First-principles data

Compound	Symmetry	Theory	Remark	Conduction-band effective mass [m₀]
BeZn₂CdTe₄	Pm	PBEsol	-	0.11
K₅AgO₂S	P4/mmm	HSE06	-	0.63
ordered Sn₀.₂Si₀.₈C	Imm2	LDA	-	0.30
BaSnWO6	P312	PBEsol	-	0.64
Rb2GeF4Br2	I4/mmm	MVS	-	0.67
YInS₂	P6₃/mmc	r²SCAN	-	0.44
Sr₂SBr₂	R3̄m	rVV10	-	0.72
B₄AsP₃	P4̄3m	r²SCAN	-	0.31
Cs₂TeBr₃Cl₃	Cm	HSE06	-	0.59
LuFClI	R3m	HSE06+D3(BJ)	-	0.65
SrPbNb₂O₈	C2/m	r²SCAN	-	2.68
ordered AgBa₀.₅Sr₀.₅Sb	P4̄m2	HSE06	-	0.11
Fr₂ZnF₄	I4/mmm	r2SCAN+D4+SOC	-	0.37
Cs₄Au₂BiSb	Amm2	PBEsol+D3(BJ)	-	0.40
ordered KMg₀.₅Cd₀.₅As	P4̄m2	PBEsol	-	0.09
SrAlGaSe₄	Ama2	MS2	-	0.45
Ba2SrZn3O6	C2	SCAN+rVV10	-	0.38
Rb₂SnCd₂Te₄	C2/m	MS0	doubtful	0.35
ordered VCoSi₀.₇₅Ge₀.₂₅	P4̄3m	PBEsol	-	0.35
Cs₂SrPbCl₆	Fm3̄m	TASK	-	0.78
PtTeO4	I-4	optB86b-vdW	doubtful: the gap is so narrow that the bands may be inverted	0.61
Na₂ScPS₄	P2/m	r2SCAN+D3(BJ)-ATM	-	0.30
Li₂BeSnS₄	I4̄	PBEsol	-	0.43
AgRhPbS4	Imma	TASK	-	0.65
MgCuP	F-43m	HSE06	-	0.38
Sn2Si7Ge	Cm	HSE06	-	0.26
ordered Hf₀.₅Zr₀.₅GeO₄	Cm	rev-vdW-DF2	-	0.61
ordered BeSnP₀.₅As₁.₅	C2	mBJ	-	0.34
Ca4BiS2Br	I4/mmm	LDA	doubtful	0.37
YCuOTe	P4/nmm	r²SCAN	-	1.22
Na₂ZnGeSe₄	Pc	optB88-vdW	-	0.23
SrLa₂TiO₆	C2/m	r²SCAN	-	1.53